the aqueous cleavage of the Ge-Sn bond of GeH3-SnH3 (a cluster model of GeSn) by OH⁻, 3 further explicit waters, etchant at 1 mol/L, direct path with no adduct
functional: LC-ωPBE-D3(BJ)/SMD//B3LYP-D4
remark: this method missed its lab check
Gibbs energy barrier at 25 °C (largest rise from the reactants or any minimum reached first): 112.4 kJ/mol
log10 of the Eyring rate per bond in s⁻¹ (25 °C, 1 mol/L of etchant): -6.9

W₂C (space group No. 60)
functional: rev-vdW-DF2
highest phonon frequency, without LO-TO splitting: 736 cm-1
zero-point energy: 0.059 eV/atom
vibrational entropy at 298 K per mole of formula units: 76.7 J/(mol K)

4H-SiC, Ge_Si center, in its lowest form at each charge
functional: r²SCAN
remark: not checked against measurements
isotropic principal value of the elastic dipole (positive if it expands the crystal) (charge 0): 4.2 eV

AlN(101̄0) surface with each top-layer Al capped by one NH₂ and each top-layer N by one H, band of the antisymmetric Al-N stretch of NH bonded to three Al (mixed with the skeletal bend at NH bonded to three Al; skeletal bend at Al bonded to four N; 9 modes per cell), 0.9 nm² cell
functional: PBEsol
mean length of the stretching bonds: 1.894 Å

amorphous In-Ga-Zn-O (In:Ga:Zn = 2:1:1), O atom (bonded to 2 In and 1 Ga at 1.87 to 2.23 Å), defect-free, quenched sample 1
functional: HSE06 on r2SCAN geometries
remark: such values missed their lab check; a learned potential made the glass
quadrupole coupling C_Q of ¹⁷O: 4.49 MHz

gaseous RuCpMe, name: (cyclopentadienyl)(methyl)ruthenium
functional: ωB97X-D3(BJ)
Hirshfeld charge on the Ru atom: 0.37 e
Hirshfeld charge on the cyclopentadienyl ligand: -0.11 e
Hirshfeld charge on the methyl ligand: -0.25 e

amorphous In-Ga-Zn-O (In:Ga:Zn = 3:1:2), Zn atom (bonded to 4 O; 2.79 Å from the defect) at interstitial H (charge -1; as a hydroxyl; nearest metals In at 2.4 Å, In at 2.5 Å, Ga at 2.6 Å, Zn at 2.7 Å and Zn at 2.8 Å)
functional: HSE06 on r2SCAN geometries
remark: such values missed their lab check; a learned potential made the glass; metals trap two of the electrons, and in HSE06 such forms are almost never as stable as charge +1
quadrupole coupling C_Q of ⁶⁷Zn: -22.4 MHz

hydroxylated anatase TiO2(001), with 4.7 terminal OH per nm², Cl atom (in Cl3Hf; bonded to Hf; Cl-Hf 2.35 Å; one of 2 alike) of the adsorbed product of the step O-H* + HfCl4 → O-HfCl3* + HCl, coverage 0.78 per nm²
functional: r2SCAN ΔSCF on r2SCAN+rVV10 geometries
remark: not checked against measurements; the real surface's full reconstruction is left out; the product may have lower forms
core-level Cl 2p3/2 binding-energy shift (relative to Cl bonded to Hf in gaseous HfCl4): -2.33 eV
initial-state part of the Cl 2p3/2 shift (relative to Cl bonded to Hf in gaseous HfCl4): -1.16 eV
final-state (screening) part of the Cl 2p3/2 shift (relative to Cl bonded to Hf in gaseous HfCl4): -1.17 eV